DFT results

- YScN2 (110) (space group P4/mmm, tetragonal), film 9.4 angstroms in thickness: HSE EA 2.60 eV
- Ga2NAs, (11-20) film, ≈7-Å-thick layer with the outermost As substituted by Sb, indices in the ordered crystal's lattice basis: WC EA 4.07 eV
- GaS, sheet: GGA-PBEsol EA 3.80 eV
- Ga4GeS8 (110) (space group C2/m, monoclinic), film 7.0 angstroms in thickness: r²SCAN (remark: doubtful: the cells may differ in a second way, such as a distortion that only some of them made, so their differences needn't come from the stated change) EA 4.48 eV
- ScIn2AlN4 (space group Cm), (010) surface, 8.5 Å film: GGA-PBE EA 3.64 eV
- InGaPSb (11-20) (space group P3m1, trigonal), film 8.4 angstroms in thickness: GGA-PBEsol EA 3.93 eV
- In3TeSeS (space group Cm, monoclinic), sheet, 2 layers thick: r2SCAN+D4 EA 4.32 eV
- PbSn3O4 (space group Amm2, orthorhombic), sheet, 1 layer thick: PBE+D3(BJ) (remark: doubtful) EA 1.99 eV
- Cd3SeTe2 (11-20) (space group P3m1, trigonal), film 9.2 angstroms in thickness: GGA-PBE EA 4.13 eV
- GaBP2 (11-20) (space group P3m1, trigonal), film 5.3 angstroms in thickness: WC EA 5.17 eV
- Cu2InAlO4 (010) (space group C2/m, monoclinic), film 4.6 angstroms in thickness: GGA-PBEsol EA 4.27 eV
- NaLiAl2O4 (space group C2/m), (010) surface, 5.7 Å film: GGA-PBE EA 2.03 eV
- wurtzite SnC (10-10) (space group P63mc, hexagonal), H-capped slab of thickness 12.3 Å: PW91 EA 2.54 eV
- PbSi2C3 (100) (space group Imm2, orthorhombic), film 6.5 angstroms in thickness: PW91 EA 4.68 eV
- In2GaAlN4 (11-20) (space group P3m1, trigonal), film 8.4 angstroms in thickness: PBE0@PBE EA 4.03 eV
- rock-salt SnTe (space group Fm-3m), (110) surface, 4.5 Å film: MS2 EA 3.82 eV; vs lab value: SnTe (cubic, Fm-3m): electron affinity = 4.5 eV (298 K)
- ZrO2 (100) (space group C2/m, monoclinic), film 12.6 angstroms in thickness: revPBE EA 2.61 eV; vs lab value: ZrO2 (phase not stated): electron affinity = 2.5 eV
- Pb5SeTe4 (space group C2/m), (100) surface, 19.8 Å film: HSE EA 3.93 eV
- InGaBP3 (11-20) (space group P3m1, trigonal), film 3.7 angstroms in thickness: HSEsol EA 3.61 eV
- GaSe, neutral vacant selenium site in a sheet, 32-atom host supercell: r²SCAN (remark: doubtful) EA 3.92 eV
- HfSeTe, sheet, +2.4% in-plane biaxial strain: r²SCAN EA 4.91 eV
- InSb (110), film 7.0 angstroms in thickness: revPBE EA 4.21 eV; vs lab value: electron affinity = 4.59 eV (single crystal, (110) face, photoelectric threshold minus gap)
- BiSbSe2Te, sheet: r²SCAN EA 4.59 eV
- Bi2Sc3InSb2Te12, sheet: GGA-PBE (remark: doubtful) EA 5.14 eV